1. AuAl (space group P21/m, No. 11): PBEsol ρ 11.02 g/cm3, energy above the convex hull of competing phases -15 meV per atom, density of states at the Fermi level 0.23 per eV per atom; vs experiment: density = 11 g/cm³ (distorted MnP (B31) type, X-ray density, Guinier X-ray diffraction)
2. Be2PdBr6 (space group C2/m, No. 12): optB86b-vdW ρ 4.11 g/cm3, energy above the convex hull of competing phases 14 meV per atom
3. CuGa3O6 (space group P21/c): r2SCAN ρ 6.38 g/cm3, energy above the convex hull of competing phases 39 meV per atom, cohesive energy E_c 4.63 eV/atom
4. Cu2Hg2O5 (space group Pna21, No. 33): r²SCAN+rVV10 ρ 9.08 g/cm3, energy above the convex hull of competing phases 36 meV per atom, cohesive energy E_c 3.21 eV/atom